Compound	Symmetry	Case	Method	Volume [Å³/atom]
YZrB4	P6/mmm	-	mBEEF	11
TiGeSi2O8	Immm	+1.6% biaxial strain in the (001) plane	rigid-ion Morse (force field)	9